AgSbTe2 (Cmmm) / AM05 / density of states within about 0.2 eV of the Fermi level 0.402 states/eV per atom / mean Fermi velocity 7.861 10⁵ m/s